First-principles data

crystal  space group  theory  result
ScFe₄B  P6/mmm  r2SCAN meta-GGA  main component Vzz of the EFG tensor at B -0.79 ×10²¹ V/m²; electric field gradient asymmetry η at the boron nucleus 0.00; B NQCC (absolute value) 0.779 MHz; highest zero-field quadrupole resonance frequency of the B nuclei 0.389 MHz
AgPtAsS₂  Cmc2₁  r2SCAN meta-GGA  main component Vzz of the EFG tensor at Ag -9.20 ×10²¹ V/m²; electric field gradient asymmetry η at the silver nucleus 0.70; main component Vzz of the EFG tensor at As 14.6 ×10²¹ V/m²; electric field gradient asymmetry η at the arsenic nucleus 0.02; As NQCC (absolute value) 110 MHz; highest zero-field quadrupole resonance frequency of the As nuclei 54.9 MHz
CaTiF₅  C2/c  r²SCAN+U shifted to the HSE06 gap  long-wavelength limit of the optical refractive index n∞ 1.46; high-frequency relative permittivity 2.13; index of refraction at 589 nm 1.47; optical anisotropy Δn in the long-wavelength limit 0.046; refractive-index anisotropy at 589 nm 0.048; Abbe's number 68
chalcopyrite-ordered InGaAs₂  -  r²SCAN+rVV10  me* (∥ ab) 0.039 m0; electron m* (∥ c) 0.038 m0
MnNiSi₂  P2₁  r2SCAN meta-GGA  Mn 3d projected DOS at the Fermi level (states/eV per Mn atom) 0.36; Ni 3d projected DOS at the Fermi level (states/eV per Ni atom) 0.16; Si 3p projected DOS at the Fermi level (states/eV per Si atom) 0.061
InTeS  P21/c  r²SCAN+rVV10  G-modulus 16.1 GPa; elastic modulus 42.1 GPa; negative ratio of transverse to axial strain 0.31; D_calc 5.50 g cm⁻³; modulus of hydrostatic compression 35.9 GPa; universal anisotropic index 2.4
FePt₆Ag  P4/mmm  r2SCAN meta-GGA  G-modulus 72.3 GPa; elastic modulus 197 GPa; negative ratio of transverse to axial strain 0.36; D_calc 18.3 g cm⁻³; modulus of hydrostatic compression 232 GPa; universal anisotropic index 0.37
YScCo₂Ga  Imm2  r2SCAN meta-GGA  G-modulus 35.9 GPa; elastic modulus 95.8 GPa; negative ratio of transverse to axial strain 0.34; D_calc 6.23 g cm⁻³; modulus of hydrostatic compression 93.9 GPa; universal anisotropic index 0.58